Relaxed structures from a DFT study of perovskite BaZrO3 with 1 Mg for Zr and 2 Ta for Zr in 8 formula units; lowest arrangement found, stress-free

They can include metastable forms, forms that only their symmetry keeps from distorting, and reference structures, such as a clean host or a free molecule. Many lattices were held, and may come from another functional. Learned potentials proposed many of the starting structures, and made any amorphous part.

A crystal, started in the perovskite structure (Ba8MgTa2Zr5O24), loosely relaxed in PBEsol with the lattice free:
{"group": "P4/mmm", "cell": {"a": 8.275, "c": 8.306}, "sites": [["Ba", "8r", 0.2581, 0.2581, 0.2584], ["Mg", "1d", 0.5, 0.5, 0.5], ["O", "2g", 0, 0, 0.2593], ["O", "2h", 0.5, 0.5, 0.2365], ["O", "4i", 0, 0.5, 0.2491], ["O", "4l", 0, 0.2502, 0], ["O", "4m", 0, 0.241, 0.5], ["O", "4n", 0.2569, 0.5, 0], ["O", "4o", 0.2473, 0.5, 0.5], ["Ta", "1b", 0, 0, 0.5], ["Ta", "1c", 0.5, 0.5, 0], ["Zr", "1a", 0, 0, 0], ["Zr", "2e", 0, 0.5, 0.5], ["Zr", "2f", 0, 0.5, 0]]}

A crystal, started in the perovskite structure (Ba8MgTa2Zr5O24), relaxed in PBEsol with the lattice free:
{"group": "P4/m", "cell": {"a": 8.284, "c": 8.28}, "sites": [["Ba", "8l", 0.2572, 0.7417, 0.2448], ["Mg", "1c", 0.5, 0.5, 0], ["O", "2g", 0, 0, 0.2474], ["O", "2h", 0.5, 0.5, 0.2502], ["O", "4i", 0, 0.5, 0.2428], ["O", "4j", 0.0059, 0.2561, 0], ["O", "4j", 0.2374, 0.5055, 0], ["O", "4k", 0.0263, 0.7488, 0.5], ["O", "4k", 0.2482, 0.4756, 0.5], ["Ta", "2e", 0, 0.5, 0], ["Zr", "1a", 0, 0, 0], ["Zr", "1b", 0, 0, 0.5], ["Zr", "1d", 0.5, 0.5, 0.5], ["Zr", "2f", 0, 0.5, 0.5]]}

A crystal, started in the perovskite structure (Ba8MgTa2Zr5O24), relaxed in r2SCAN+rVV10 with the lattice free:
{"group": "P4/mmm", "cell": {"a": 8.321, "c": 8.285}, "sites": [["Ba", "8r", 0.2424, 0.2424, 0.2456], ["Mg", "1a", 0, 0, 0], ["O", "2g", 0, 0, 0.2493], ["O", "2h", 0.5, 0.5, 0.2471], ["O", "4i", 0, 0.5, 0.2422], ["O", "4l", 0, 0.2634, 0], ["O", "4m", 0, 0.2518, 0.5], ["O", "4n", 0.2435, 0.5, 0], ["O", "4o", 0.2488, 0.5, 0.5], ["Ta", "2f", 0, 0.5, 0], ["Zr", "1b", 0, 0, 0.5], ["Zr", "1c", 0.5, 0.5, 0], ["Zr", "1d", 0.5, 0.5, 0.5], ["Zr", "2e", 0, 0.5, 0.5]]}

A crystal, started in the perovskite structure (Ba8MgTa2Zr5O24), relaxed in LDA with the lattice free:
{"group": "P4/m", "cell": {"a": 8.213, "c": 8.223}, "sites": [["Ba", "8l", 0.2572, 0.7416, 0.2442], ["Mg", "1c", 0.5, 0.5, 0], ["O", "2g", 0, 0, 0.2476], ["O", "2h", 0.5, 0.5, 0.2497], ["O", "4i", 0, 0.5, 0.243], ["O", "4j", 0.007, 0.256, 0], ["O", "4j", 0.2383, 0.5063, 0], ["O", "4k", 0.0317, 0.7488, 0.5], ["O", "4k", 0.2483, 0.4707, 0.5], ["Ta", "2e", 0, 0.5, 0], ["Zr", "1a", 0, 0, 0], ["Zr", "1b", 0, 0, 0.5], ["Zr", "1d", 0.5, 0.5, 0.5], ["Zr", "2f", 0, 0.5, 0.5]]}
